Crystal & Symmetry & System & Theory & Remark & Total magnetic moment per atom [μ_B/atom] \\
\hline
Co-Pt-Cu compound CoPtCu & P3m1, #156 & (11-20) face, slab thickness = 5.3 Å & r2SCAN & - & 0.75 \\
rhodium copper fluoride (RhCuF8) & Imm2, #44 & (100) face, slab thickness = 6.2 Å & r²SCAN+rVV10 & - & 0.20 \\
Co-Ni compound CoNi & P4/mmm, #123 & (110) face, slab thickness = 3.5 Å & PBEsol & - & 1.28 \\
titanium iridium bromide (TiIrBr6) & C2, #5 & - & r²SCAN+rVV10 & - & 0.12 \\
L10 NiFe & P4/mmm, #123 & (101) face, slab thickness = 4.1 Å & PBE & - & 1.82 \\
Cu-Zr compound CuZr2 & - & (001) thin film, approximately 11 Å thick, with Ti on the outermost Zr sites & r2SCAN & - & 0.59 \\
α-titanium(III) chloride & R-3, #148 & - & rev-vdW-DF2 & - & 0.25 \\
B2 cobalt monosilicide & - & - & PBE & doubtful & 0.31 \\
Co-Pd compound Co2Pd & Immm, #71 & (100) face, slab thickness = 5.2 Å & vdW-DF & - & 1.33 \\
MnFeCo & I4mm & (100) surface, 4.2 Å film & PBEsol & - & 2.48 \\
strontium cobalt phosphide (SrCo2P2) & I4/mmm, #139 & (101) face, slab thickness = 3.5 Å & r2SCAN & - & 0.40 \\
Co & Fm-3m & (110) surface, 8.6 Å film & PBE & - & 1.70 \\